{"formula": "NbSbZr2", "sg": "P4/mmm", "xc": "PBEsol+DMFT", "largest long-lived d-shell local moment in the paramagnetic state [Bohr magnetons]": 0.122, "largest instantaneous d-shell magnetic moment [Bohr magnetons]": 1.720, "quasiparticle mass renormalization": 1.063}
{"formula": "(010) CoFeSi surface", "sg": "Pnma", "case": "5.6 Å film", "xc": "PBEsol+DMFT", "largest long-lived d-shell local moment in the paramagnetic state [Bohr magnetons]": 2.099, "largest instantaneous d-shell magnetic moment [Bohr magnetons]": 2.456}
{"formula": "CuFeHf2", "sg": "Fm-3m", "case": "neutral hafnium-on-iron antisite (Hf_Fe), 32-atom cell", "xc": "PBEsol+DMFT", "largest long-lived d-shell local moment in the paramagnetic state [Bohr magnetons]": 0.470, "largest instantaneous d-shell magnetic moment [Bohr magnetons]": 1.748}
{"formula": "BaMn2Bi2", "sg": "I4/mmm", "case": "(101) surface, 12.9 Å film", "xc": "PBEsol+DMFT", "remark": "not the ground state", "largest long-lived d-shell local moment in the paramagnetic state [Bohr magnetons]": 3.552, "largest instantaneous d-shell magnetic moment [Bohr magnetons]": 3.688}
{"formula": "Al6Cu3Mn", "sg": "P3m1", "case": "substitutional mercury impurity at the aluminum site (Hg_Al) (site 3 of 6), 1 in 24", "xc": "PBEsol+DMFT", "largest long-lived d-shell local moment in the paramagnetic state [Bohr magnetons]": 1.372, "largest instantaneous d-shell magnetic moment [Bohr magnetons]": 2.259}
{"formula": "AlCo4Ti3", "sg": "Fmmm", "xc": "PBEsol+DMFT", "largest long-lived d-shell local moment in the paramagnetic state [Bohr magnetons]": 0.415, "largest instantaneous d-shell magnetic moment [Bohr magnetons]": 1.604, "quasiparticle mass renormalization": 1.667}
{"formula": "GeRhSc", "sg": "Pnma", "case": "substitutional hafnium impurity at the scandium site (Hf_Sc), 1 in 8", "xc": "PBEsol+DMFT", "largest long-lived d-shell local moment in the paramagnetic state [Bohr magnetons]": 0.062, "largest instantaneous d-shell magnetic moment [Bohr magnetons]": 1.200}
{"formula": "O3VY", "sg": "Pnma", "xc": "PBEsol+DMFT", "largest long-lived d-shell local moment in the paramagnetic state [Bohr magnetons]": 1.916, "largest instantaneous d-shell magnetic moment [Bohr magnetons]": 2.136}